Computed values

compound & space group & system & theory & remark & result \\
\hline
GaInO4Zn & #160 & +0.8% (0001) biaxial strain & DFT (PBE) & - & strain along the (0001) plane normal -0.760 % \\
CGe5Pb2Si4 & #156 & at 3 GPa & DFT (r2SCAN) & - & mean density of states in a window of roughly ±0.4 eV centred on E_F 0.315 states/eV per atom \\
C2TaV & #166 & - & DFT (r2SCAN) & - & cell volume per atom 10.1 Å³/atom \\
AuMn2Zn & #123 & +2.25% axial strain along [110] at fixed cross-section & DFT (PBE) & not the ground state & mean density of states in a window of roughly ±0.2 eV centred on E_F 0.604 states/eV per atom; ⟨v_F⟩ 4.503 10⁵ m/s; spin polarization near E_F -43.53 %; maximum site-projected spin moment 3.712 μB; strain energy per atom 4.148 meV per atom; tension-positive uniaxial stress 3.799 GPa \\